Calculated properties

NiCoCr₂ [Pmmm] by r2SCAN meta-GGA → max. atomic-sphere spin moment m_s 2.41 μ_B